DFT results

1. K2UZr2Te6 (C2/m): HSE06 theoretical energy band gap 0.0 eV
2. Ba2Ru2Ge2C (C2/m): r2SCAN free-carrier plasma frequency 3.13 eV, √⟨v_F²⟩ 5.16 ×10⁵ m/s, ρ0λ product 26.6 ×10⁻¹⁶ Ω m², ħω_p,min 2.01 eV, plasma frequency along the direction where it is highest 4.04 eV, ρλ product along the best axis 16.9 ×10⁻¹⁶ Ω m²
3. Cu3B6O12·H2O (Fdd2): r2SCAN valence band effective density of states Nv at 300 K 3.8e+20 per cm³, separation of the two highest valence bands in the VBM spin channel 0.01 eV, energy separation between the spin-up and spin-down valence-band maxima 0.05 eV
4. Ru3RhGa4 (Pmmm): r2SCAN wavelength at the reflectance minimum 660 nm, reflectance at the dip 32 %
5. Cs2LiNpI6 (R-3m): r²SCAN+U ΔHf -1.6 eV per atom
6. LaNiCuGa5 (Imm2): r2SCAN unscreened free-carrier plasma energy ħω_p 4.65 eV, smallest eigenvalue of the unscreened plasma frequency tensor 4.13 eV, lowest plasmon energy ħω_pl 13.88 eV, −ε1/ε2 at 633 nm 0.15, absorptance averaged over the solar spectrum in the opaque limit 38 %, luminous transmittance of a 10 nm thick film 18 %
7. Hf3PdPt2Zn2Al (Amm2): r2SCAN unscreened free-carrier plasma energy ħω_p 3.88 eV, smallest eigenvalue of the unscreened plasma frequency tensor 2.14 eV, lowest plasmon energy ħω_pl 15.26 eV, absorptance averaged over the solar spectrum in the opaque limit 45 %, luminous transmittance of a 10 nm thick film 17 %, width of the photon-energy range with hyperbolic dispersion 0.00 eV
8. Pt6Cu5Al (Cmmm): r2SCAN (remark: metallic, and in good metals electrons carry most of the heat) K/μ 3.07, longitudinal sound velocity 4.46 km s⁻¹, transverse wave speed cT 2.13 km s⁻¹, mean sound velocity vm 2.39 km s⁻¹, θD 299 K, minimum lattice thermal conductivity 0.85 W m-1 K-1